Calculated properties

Formula & Case & Functional & Electron affinity [eV] \\
\hline
GaSe & sheet & r2SCAN meta-GGA & 3.6 \\